Calculated properties

1. a-InGaZnO (In:Ga:Zn = 2:1:1), O atom (neighbours Ga at 1.84 Å (which has 4 O), In at 2.10 Å (4 O), In at 2.20 Å (5 O); 2.59 Å from the defect) at an O vacancy holding one H (charge -1; as H on metal; the missing O was bonded to 2 In and 2 Zn; nearest metals Zn at 1.5 Å, Zn at 2.1 Å, In at 2.5 Å, In at 2.5 Å and In at 2.9 Å): HSE06 ΔSCF on r2SCAN geometries (remark: not checked against measurements; a learned potential made the glass; it may ionize in a larger cell; metals trap two of the electrons, and in HSE06 such forms are almost never as stable as charge +1; includes a lasting rearrangement of the glass; without the cell's charged background, about 0.2 eV higher per unit of positive charge) core-level O 1s binding-energy shift (relative to its element's mean in the defect-free film) 0.52 eV
2. the gas-phase reaction [AlH2Et]2 → 2 AlH2Et: ωB97M(2)//PBE0-D3(BJ) (remark: not checked against measurements) dissociation enthalpy at 298 K 143.9 kJ/mol
3. freestanding (101)-oriented HfO₂ thin film 8 cation layers thick, cut from the ferroelectric orthorhombic Pca2_1 phase, polar axis ∥ c, double-sided H₂O adsorption at 4 per 36 Å² per face: r2SCAN+rVV10 (remark: not checked against measurements; it may have no barrier to the lower form; only metastable) mean bond length of O bound to 3 cations (at the polarization's positive face) 2.08 Å, mean Bader charge of O bound to 3 cations (at the polarization's positive face) -1.31 e, mean bond length of OH bound to 1 cation (at the polarization's positive face) 2.10 Å, mean Bader charge of OH bound to 1 cation (at the polarization's positive face) -0.69 e, mean bond length of OH bound to 2 cations (at the polarization's positive face) 2.13 Å, mean Bader charge of OH bound to 2 cations (at the polarization's positive face) -0.68 e
4. amorphous InGaZnO₄, O atom (bonded to 1 In and 2 Ga at 1.84 to 2.16 Å), pristine, quenched model 6: HSE06 on r2SCAN geometries (remark: such values missed their lab check; a learned potential made the glass) quadrupole coupling C_Q of ¹⁷O 4.08 MHz
5. reaction HfBr* → Hf* + Br* on Si-terminated HfSi(210) (axes b < c < a): r2SCAN+rVV10//rev-vdW-DF2 (remark: the same calculation in rev-vdW-DF2 missed its lab check; the top lies below the separated reactants or products) activation barrier from the adsorbed reactant 1.14 eV
6. silicon dangling bond with two Si neighbors and one O neighbor, near the interface of a Hf₀.₅Zr₀.₅O₂/SiO₂ bilayer on Si(001), 0.6 Å into the Si from interface 1, the upper (001) face of Si against SiO2, total charge 0, reaction: Si• + H2 → Si-H + H: HISS (remark: one path at one site in one model; the released atom ends up bonded, not free; the same calculation in HSE06 missed its lab check) energy of the initial state relative to the neutral dangling bond alone and H2 in the gas 0.11 eV, energy of the transition state relative to the neutral dangling bond alone and H2 in the gas 1.13 eV, energy of the final state relative to the neutral dangling bond alone and H2 in the gas 0.27 eV, reaction energy from separated reactants to separated products 0.93 eV
7. pristine TiN(100), reaction HfCpCl3 → C5H4Cl3Hf* + H* (by C-H scission, with the H going to the surface's N; HfCpCl3 = trichloro(cyclopentadienyl)hafnium), lateral cell area: 1.16 nm²: r2SCAN+rVV10 (remark: this method missed its lab check on barriers) activation barrier (from the adsorbed state) 1.00 eV, transition-state energy (relative to the separated reactants) -1.63 eV
8. Sn(NMe2)4 adsorbed on Ru(0001), with a full layer of H in fcc hollows, coverage 0.99 per nm², intact: rev-vdW-DF2 (remark: not checked against measurements; at best metastable, as a reacted form is lower in r2SCAN+rVV10) adsorption energy (negative if bound) -0.87 eV
9. Ti at the Σ3 symmetric tilt boundary with (111) boundary plane and [11̄0] tilt axis in fcc Ir, solute on the Ir site 2.2 Å away from the interface plane, boundary area of 0.77 nm² per solute atom: r2SCAN (remark: this method missed its lab check) segregation energy from a substitutional site in bulk Ir (negative if bound) -0.14 eV
10. OH-terminated a-Al₂O₃ (rearranged) after substitution of Br for 5.4 OH per nm², reaction OH(surface) + 1/2 Br2(g) → Br(surface) + 1/2 O2(g) + 1/2 H2(g), lateral cell area of 1.11 nm²: HSE06//r2SCAN+rVV10 (remark: not checked against measurements; a rebuilt layer, which a real surface needn't reach; one patch of a glass that a learned potential made) mean reaction energy (from zero up to this coverage) 2.08 eV
11. α-ThSi2-type LaSi2 (I41/amd): RPBE + Boltzmann transport (remark: the same calculation in r2SCAN missed its lab check) phonon-limited resistivity at 295 K (along a) 25.2 μΩ cm, phonon-limited resistivity at 295 K (along c) 24.8 μΩ cm, phonon-limited resistivity at 295 K (averaged over directions) 25.1 μΩ cm
12. the gas-phase dissociative ionization e⁻ + Rh(C5Me5)(CO) → Rh(CO) + C5Me5⁺ + 2 e⁻: PBE0-D3(BJ)//ωB97X-D3(BJ) (remark: not checked against measurements; a ground state's spin is unsure) thermochemical threshold energy at 0 K 9.53 eV
13. hydrogenated amorphous silicon carbon nitride (SiCN:H) with 39 at.% H (model composition Si₃₆N₂₂C₂₈H₅₄), reaction Si-H + CH3OH → Si-OCH3 + H2 of one molecule with one Si-H bond, at one 1.5 Å Si–H bond selected for a low transition-state energy, attacked Si coordinated by 2 H, 1 N and 1 C, leaving H by 1 Si: transition-state theory on r2SCAN+rVV10 (remark: not checked against measurements; the glass is a bond-switching model; no tunnelling or back reaction) log10 of the prefactor in s⁻¹ (including the zero-point term, 900 °C) 11.2
14. SiGe (F-43m) at a substitutional P doping level of 8.7×10²⁰ cm⁻³ (Si-site dopant fraction x = 3.7%), non-SOC calculation, ordered alloy host at its undoped r2SCAN lattice constants, periodic neutral impurity array: HSE06 on r2SCAN geometries (remark: this method missed its lab check) optical effective mass (undoped host with as many electrons in rigid bands) 0.368 m_e, unscreened plasma energy (undoped host with as many electrons in rigid bands) 1.80 eV
15. Si-doped tetragonal HfO₂ (P42/nmc) with 12.5% of the cation sites substituted, relaxed lattice parameters and positions (zero stress), one Hf₂₈Si₄O₆₄ SQS, no configurational averaging: LDA (remark: the same calculation in r2SCAN+rVV10 missed its lab check; the tetragonal cell is distorted, and is tetragonal only on average; the cell is held, and may deform if free) mean static permittivity (at fixed strain) 27.6, lowest principal static permittivity (at fixed strain) 17.6, middle principal static permittivity (at fixed strain) 29.3, highest principal static permittivity (at fixed strain) 35.9
16. gas-phase reaction SiH2(NMe2)2 + HF → SiHF(NMe2)2 + H2: ωB97M-V//PBE0-D3(BJ) reaction enthalpy at 298 K -152.3 kJ/mol, Gibbs energy of reaction at 298 K and 1 bar -146 kJ/mol, Gibbs energy of reaction at 500 K and 1 bar -142 kJ/mol, Gibbs energy of reaction at 700 K and 1 bar -138 kJ/mol
17. the product complex of the gas-phase ligand exchange Ir(acac)(CO)2 + SiCl4 → IrCl(CO)2 + SiCl3OC(CH3)(CHC(CH3)(O)), singlet; acac: acetylacetonate: ωB97X-D3(BJ) Si-O distance (bond that the reaction forms) 1.76 Å, Si-O Mayer bond order (bond that the reaction forms) 1.73
18. amorphous SiO₂ surface at a coverage of 4.1 OH per nm², C atom (in a molecule with no bond to the surface; bonded to 3 F and C) of intact adsorbed CF3COOH, θ = 0.69 nm⁻²: PBEsol ΔSCF on r2SCAN+rVV10 geometries (remark: its lab check passed, but had no case like this; one small patch, and a learned potential made the glass; the surface is metastable, as it has a lower form) core-level C 1s binding energy (from the vacuum level of the adsorbate-free surface, calibrated to one measured line) 297.99 eV
19. an O vacancy near the interface of amorphous Al2O3 on amorphous SiO2, 2.1 Å into the amorphous Al2O3 from interface 2, at a site bonded to 3 Al: TASK (remark: one site in one model; a metastable level in HSE06; includes a wider rearrangement of the stack; not converged with the cell's size; a lower structure may be missing; the same calculation in HSE06 missed its lab check) transition level above valence band of amorphous Al2O3 (+2/+1) 3.29 eV
20. gas-phase ligand exchange Ru(C2H5)Cp(CO)2 + AlH3 → RuHCp(CO)2 + AlH2(C2H5): transition-state theory with Eckart tunneling on ωB97M-V//ωB97X-D3(BJ) (remark: not checked against measurements) log10 of the reaction probability per collision (100 °C, high-pressure limit) -18.6, log10 of the reaction probability per collision (200 °C, high-pressure limit) -15.7, log10 of the reaction probability per collision (300 °C, high-pressure limit) -13.8, log10 of the reaction probability per collision (400 °C, high-pressure limit) -12.4
21. bare GaSb(110) surface, reaction Bi (adatom) + Sb (top layer) → Bi (top layer) + Sb (adatom) (an adatom's exchange into the top layer), 1.58 nm² slab cell: HSE06-D3(BJ)//r2SCAN+rVV10 (remark: not checked against measurements) activation barrier 0.92 eV, reverse barrier 0.66 eV
22. CuAu-I Ga₀.₅Al₀.₅As, Sb_As, ordered alloy, chemical potentials referenced to the elemental phases: r2SCAN with HSE06 band edges (remark: not checked against measurements) formation energy with Fermi level in mid gap 0.82 eV, most stable charge with Fermi level in mid gap 0.00 e
23. the aqueous cleavage of the W-O bond of WO2(OH)-OWO2OH (a cluster model of WO3) by H2PO4⁻, 3 further explicit waters, etchant at 1 mol/L, a path on which the metal first binds the new group: ωB97M-V/SMD//B3LYP-D4 (remark: this method missed its lab check; the change with temperature is unreliable; the metal has fewer neighbors than in many solids, so may react far more easily than its film; the metal may hold too few waters; ωB97M-V's barriers on metals are below measured ones; forms with a further bridge, which can be much lower, were left out) Gibbs energy barrier at 80 °C (largest rise from the reactants or any minimum reached first) 42.1 kJ/mol, log10 of the Eyring rate per bond in s⁻¹ (80 °C, 1 mol/L of etchant) 6.6, Gibbs energy barrier at 160 °C (largest rise from the reactants or any minimum reached first) 41.9 kJ/mol, log10 of the Eyring rate per bond in s⁻¹ (160 °C, 1 mol/L of etchant) 7.9
24. gaseous SiEt(OMe), name: ethyl(methoxo)silicon: ωB97M-V//ωB97X-D3(BJ) Si 3p share of the extra electron's orbital in the relaxed anion 84 %, O 2p share of the extra electron's orbital in the relaxed anion 6 %, share of the extra electron's orbital in the relaxed anion that lies outside the free atoms' occupied shells 5 %, root-mean-square radius of the extra electron's orbital in the relaxed anion 2.4 Å
25. Si0.5Ge0.5(100)-(2×1), with one F on each dimer atom, etch step (*Ge)GeF3 + F2(g) → *GeF + GeF4(g) (F2 breaking the last Ge-Ge back bond; once the site has reacted with 2 F2), 1.22 nm² cell: r2SCAN+rVV10 (remark: one random arrangement of the alloy) length of the new Ge-F bond in the product 1.76 Å
26. Mo₃Si (Pm3̄n, cubic), V_Si: r2SCAN + transition-state theory with r2SCAN vibrations (remark: this method missed its lab check on diffusion in compounds; an unusually large prefactor, for which the harmonic approximation is untested) log10 of the defect's own diffusion coefficient in cm²/s at 300 °C -38.7
27. AlAs (110) surface, otherwise clean, reaction Ga(CH3)2* → GaCH3* + CH3(g) (desorption of a radical) at a surface As atom, 1.36 nm² slab cell: r2SCAN+rVV10 (remark: not checked against measurements; includes a rearrangement of the surface) desorption energy 2.67 eV
28. clean (110) surface of tungsten, tetrakis(dimethylamido)hafnium adsorbed on a full inhibitor layer of trimethylamine (bound by NMe3 → C3H8N* + ½ H2; 3.4 per nm²), less one molecule per cell,, lateral cell area: 1.48 nm²: transition-state theory on r2SCAN+rVV10 (remark: not checked against measurements; with estimated vibrations) Arrhenius activation energy of molecular desorption (250 °C) 0.79 eV, log10 of the prefactor of molecular desorption in s⁻¹ (250 °C) 19.1, log10 of the rate constant of molecular desorption in s⁻¹ (150 °C) 9.7, log10 of the rate constant of molecular desorption in s⁻¹ (250 °C) 11.5, log10 of the rate constant of molecular desorption in s⁻¹ (350 °C) 12.7
29. gas-phase dissociative electron attachment e⁻ + Sn(dmamp)2 → Sn(dmamp) + dmamp⁻, dmamp: 1-dimethylamino-2-methyl-2-propoxo: B2GP-PLYP-D3(BJ)//ωB97X-D3(BJ) (remark: not checked against measurements) thermochemical threshold energy at 0 K 2.16 eV
30. freestanding (110)-oriented ZrO₂ thin film 8 cation layers thick, cut from the ferroelectric orthorhombic Pca2_1 phase, polar axis ∥ c, double-sided H₂O adsorption at 4 per 37 Å² per face: PBEsol on r2SCAN+rVV10 geometries (remark: not checked against measurements; some molecules are loosely bound and turn easily; sensitive to the arrangement of H) magnitude of the difference between its faces' vacuum levels 0.00 eV
31. loss of H⁻ from SnH₂F on gas-phase electron attachment to leave neutral SnHF: CCSD(T)//ωB97X-D3(BJ) (remark: not checked against measurements) thermochemical threshold energy at 0 K 0.77 eV
32. polar orthorhombic (Pca21) HfO2 with uncompensated vacancies on 1.56% of the O sites, (111) film at 0% biaxial strain, Hf32O63 cell, uniform polarization reversal with oxygen crossing the cation planes, through Pbcm: HSE06 on r2SCAN+rVV10 geometries computed band gap (at the transition state) 3.1 eV